First-principles data

When Co2NbB2 [Fmmm, no. 69] is calculated with HSE06, the mean density of states in a window of roughly ±0.4 eV centred on E_F is 0.336 states/eV per atom.
We ran HSE06 on AuCuPd2Ba4P4 [Imm2, no. 44] and found that its mean density of states in a window of roughly ±0.4 eV centred on E_F is 0.205 states/eV per atom.
We ran r2SCAN+SOC on TaHfVC3 [P-3m1, no. 164] and found that its mean density of states in a window of roughly ±0.4 eV centred on E_F is 0.320 states/eV per atom.
When Zr4TeSe3 [I4mm] is calculated with r2SCAN+D3(BJ), the mean density of states in a window of roughly ±0.4 eV centred on E_F is 0.536 states/eV per atom, the highest phonon frequency at q = 0 for the cell used in the calculation is 232.1 cm-1 and the enthalpy of mixing ΔH_mix from the P4/nmm end members ZrTe and ZrSe is 18.57 meV/atom.
When Cu4Si [I4/m, no. 87] is calculated with optPBE-vdW, the mean density of states in a window of roughly ±0.4 eV centred on E_F is 0.270 states/eV per atom.
When Al6InSb3As4 [C2/m, no. 12] (external pressure of 2 GPa) is calculated with HSE06, the mean density of states in a window of roughly ±0.4 eV centred on E_F is 0.279 states/eV per atom.
When Rh9TiZr2 [P-3m1, no. 164] is calculated with rev-vdW-DF2, the mean density of states in a window of roughly ±0.4 eV centred on E_F is 0.897 states/eV per atom.
When AlGa3Sb3N [Pmm2, no. 25] is calculated with BEEF-vdW, the mean density of states in a window of roughly ±0.4 eV centred on E_F is 0.164 states/eV per atom.